Computed values

| Formula | Space group | Theory | Heat of formation [eV/atom] |
|---|---|---|---|
| Ca3Cu3(AsO4)4 | P21/c | r2SCAN+U | -1.90 |
| CaMn4O8 | P-1 | r2SCAN+U | -2.16 |
| ScRhZn | Cmcm | r2SCAN | -0.75 |
| ZrPd5 | Cmmm | r2SCAN | -0.62 |
| C4H10CuN2O4 | C2/m | r2SCAN+rVV10 | -0.59 |
| MnPd8Al2 | C2/m | r2SCAN | -0.57 |
| Cs2KNp3O12 | R-3m | r2SCAN | -2.62 |
| RaCrTeO6 | C2 | r2SCAN | -2.02 |
| K4Y3PuSe8 | R-3m | r2SCAN+rVV10 | -2.00 |
| Ca3Au9Ga2 | Pnnm | r2SCAN | -0.61 |
| CeGdO2I2 | P4mm | r2SCAN+rVV10 | -2.99 |
| Ba5Eu | Cmmm | r2SCAN | 0.00 |